Q: What does GGA-PBE give for rhombohedral TiCrCN in No. 160 (remark: not the ground state)?
A: The formation energy per atom is -0.74 eV atom⁻¹.